Calculated properties

[r2SCAN meta-GGA] Hf6MnZn5 (Immm), (001) surface, 6.8 Å film: surface energy = 1.90 J/m2
[r2SCAN meta-GGA] half-Heusler CoVGe, neutral vanadium antisite on the Co site, 24-atom cell, from the pure elements: formation energy = 3.54 eV
[HSE06 hybrid DFT] AlGa3InP5 (Cm), (010) facet, 7.8 Å film: mean distance to the nearest neighbour = 2.356 Å, distance between the film's outermost nuclei = 6.414 Å, shortest distance between two atoms = 2.319 Å
[HSE06 hybrid DFT] AuBaGe (P2_13), Pt_Au, 25% Pt: density of states within about 0.4 eV of the Fermi level = 0.392 states/eV per atom
[HSE06 hybrid DFT] In8Au5Sb2 (Cm), V_In^0 (site 4 of 8), 45-atom cell (remark: doubtful): density of states within about 0.4 eV of the Fermi level = 0.276 states/eV per atom
[r2SCAN meta-GGA] Hf6NO (R-3), C_N, 1 in 4: density of states within about 0.4 eV of the Fermi level = 0.511 states/eV per atom
[r2SCAN meta-GGA] Ti5As2S (Pbam), O_S, 1 in 4: density of states within about 0.4 eV of the Fermi level = 0.686 states/eV per atom
[DFT (PBEsol)] GaInAsSb (P4mm): computed band gap = 0.00 eV
[r²SCAN+SOC] WC-type WN, Ag_W, 1 in 18: density of states within about 0.4 eV of the Fermi level = 0.391 states/eV per atom
[SOGGA] AgAu2SrGe, (010) film, about 9 Å thick ({100} on the underlying tetragonal axes), with Sn for the outermost Ge: computed band gap = 0.00 eV
[DFT (PBEsol)] D022 Pt3V (I4/mmm): density of states within about 0.2 eV of the Fermi level = 0.931 states/eV per atom, mean Fermi velocity = 3.075 10⁵ m/s, spin polarisation near the Fermi level = 26.15 %, largest spin moment on one atom = 0.489 μB [expt.: Pt3V (phase not stated): ordered moment = 1 μB (for V, 1.7 K, atomically ordered)]
[PBEsol+DMFT] MnRu2As (P4/mmm), neutral As-on-Mn antisite, 32-atom cell: largest lasting moment of a d shell in the paramagnet = 3.637 μB, largest instantaneous moment of a d shell = 3.790 μB